Calculated properties

compound, case, method, remark, N 1s final-state shift vs. the substrate line [eV]
"AlN(0001), with NH2 on three in four of the top Al atoms and NH3 on the rest", "surface N atom (bonded to 2 H and Al; accepting 3 H bonds from N, donating an H bond to N; level with the adsorbate-free surface's top heavy atom) beside reacted HF (split into F (on Al) and H (on N)), coverage 1.00 per nm²", r²SCAN ΔSCF on r²SCAN+rVV10 geometries, "its lab check passed, but had no case like this; the slab has an unscreened polarization field; other products may be lower", 0.92